With r2SCAN+rVV10, we obtain for the reaction SiH4(g) → SiH3* + H* (dissociative adsorption) at the two atoms of one dimer (bare Ge and bare Ge) on clean Si0.5Ge0.5(001)-2×1, strained to the lattice of Si (−2.0%) (2.36 nm² cell) (remark: this method missed its lab check on barriers; one random arrangement of the alloy) an activation barrier (from the adsorbed state) of 0.59 eV, a transition-state energy (relative to the separated reactants) of 0.25 eV, a reverse barrier of 1.78 eV and an overall barrier (largest rise from any state to a later one) of 0.59 eV. Calculations on the gas-phase dissociative ionization e⁻ + BCl2(SMe) → BCl(SMe)⁺ + Cl + 2 e⁻ with r2SCAN-D4//ωB97X-D3(BJ) (remark: not checked against measurements) yield a thermochemical threshold energy at 0 K of 11.91 eV.